CuCo3Cr4O12 [R3] | PBE+U | E_f -1.7 eV per atom
SbBr₄ [No. 65] | vdW-DF | E_f -0.7 eV per atom
TiAuLi2 [P4/mmm] | PBEsol | E_f 0.0 eV per atom
In3GaSe2S2 [R3m] | BLYP+D3 | E_f -0.7 eV per atom